Calculated properties

According to vdW-DF2, FeCo4ZnGa2 (P4/mmm) has a magnetic moment of 0.58 μB/atom.
At the LDA (VWN) level, CoSi (Pnma, No. 62) shows a density of states within about 0.4 eV of the Fermi level of 0.544 states/eV per atom.
According to PET-MAD-S 1.6 (machine-learned potential), ZnCN2 (R-3m) has an elastic constant C44 of 18.60 GPa, a highest zone-centre vibration of the computed cell of 2011 cm⁻¹ and a Poisson's ratio (Hill average) of 0.359.
At the DFT-LDA level, Fe₆RuIr (P3̄m1, No. 164) (2:2 superlattice) shows a density of states within about 0.4 eV of the Fermi level of 1.212 states/eV per atom.